DFT results

With BEEF-vdW on rev-vdW-DF2 geometries, we obtain for an ordered monolayer of the phosphonic acid C4H11O3P (R-PO(OH)2 → RPO3* + H2, R = butyl) on bare Rh(111) substrate (remark: this kind of calculation missed its lab check) an optimal packing density among 3.22, 4.02 and 4.6 (lowest energy per molecule) of 3.22 molecules/nm².

Calculations on an ordered monolayer of the alcohol C12H26O (R-OH → RO* + ½ H2, R = dodecyl) on unmodified RuAl (110) surface with rev-vdW-DF2 (remark: this kind of calculation missed its lab check; r2SCAN+rVV10's magnetism here may be an artefact) yield an optimal packing density among 3.19, 3.99 and 5.32 (lowest energy per molecule) of 3.99 molecules/nm².

Calculations on an ordered monolayer of the carboxylic acid C12H24O3 (R-COOH → RCOO* + ½ H2, R = 11-hydroxyundecyl) on bare Ta(110) substrate with r2SCAN+rVV10 on rev-vdW-DF2 geometries (remark: this kind of calculation missed its lab check; at one density or more, a carboxylate has bent over, and binds through its carbon too) yield an optimal packing density among 3.72, 4.35 and 5.21 (lowest energy per molecule) of 3.72 molecules/nm².

With r2SCAN+rVV10 on rev-vdW-DF2 geometries, we obtain for an ordered monolayer of the alcohol C10H5F17O (R-OH → RO* + H*, R = 1H,1H,2H,2H-perfluorodecyl, H* on a surface anion) on bare monoclinic ZrO2(001) (remark: this kind of calculation missed its lab check; at one density or more, the reference surface relaxed to a lower form) an optimal packing density among 1.86, 2.48 and 3.73 (lowest energy per molecule) of 1.86 molecules/nm².

With BEEF-vdW on rev-vdW-DF2 geometries, we obtain for an ordered monolayer of the sulfonic acid C10H5F17O3S (R-SO3H → RSO3* + ½ H2, R = 1H,1H,2H,2H-perfluorodecyl) on bare Au(111) substrate (remark: this kind of calculation missed its lab check; without the herringbone reconstruction) an optimal packing density among 2.29, 2.75 and 3.43 (lowest energy per molecule) of 3.43 molecules/nm².

Calculations on an ordered monolayer of the thiol C11H24S (R-SH → RS* + H*, R = undecyl, H* on a surface anion) on bare rutile SnO2(110) with rev-vdW-DF2 (remark: this kind of calculation missed its lab check; sensitive to the slab's thickness) yield an optimal packing density among 2.33, 3.11 and 4.66 (lowest energy per molecule) of 2.33 molecules/nm².

With BEEF-vdW on rev-vdW-DF2 geometries, we obtain for an ordered monolayer of the phosphonic acid C6H6F9O3P (R-PO(OH)2 → RPO3H* + ½ H2, R = 1H,1H,2H,2H-perfluorohexyl) on unmodified TiN (100) surface (remark: this kind of calculation missed its lab check) an optimal packing density among 2.8, 3.2 and 3.74 (lowest energy per molecule) of 3.74 molecules/nm².

Calculations on an ordered monolayer of the thiol C6H6S (R-SH → RS* + H*, R = phenyl, H* on a surface anion) on bare rutile TiO2(110) with optB88-vdW on rev-vdW-DF2 geometries (remark: this kind of calculation missed its lab check; sensitive to the slab's thickness; at one density or more, not every molecule is bonded to the surface; at one density or more, protons moved, so the layer isn't quite the equation's product) yield an optimal packing density among 2.61, 3.49 and 5.23 (lowest energy per molecule) of 2.61 molecules/nm².

With BEEF-vdW on rev-vdW-DF2 geometries, we obtain for an ordered monolayer of the amine C12H27N (R-NH2 → RNH2*, R = dodecyl) on bare tetragonal SrTiO3(001), TiO2-ended (remark: this kind of calculation missed its lab check) an energetically most favourable coverage on a per-molecule basis, of 3.3 and 4.95 of 3.30 molecules/nm².

With BEEF-vdW on rev-vdW-DF2 geometries, we obtain for an ordered monolayer of the carboxylic acid C11H5F17O2 (R-COOH → RCOO* + ½ H2, R = 1H,1H,2H,2H-perfluorodecyl) on bare θ-TaN(0001), ending in Ta (remark: this kind of calculation missed its lab check; at one density or more, a carboxylate has bent over, and binds through its carbon too) an optimal packing density among 2.69, 3.36 and 3.84 (lowest energy per molecule) of 3.36 molecules/nm².